With MACE-MPA-0 (machine-learned potential), we obtain for a neutral Al vacancy in Th2AlH4 (I4/mcm) (42-atom cell, from the pure elements) a ΔEf of 1.39 eV.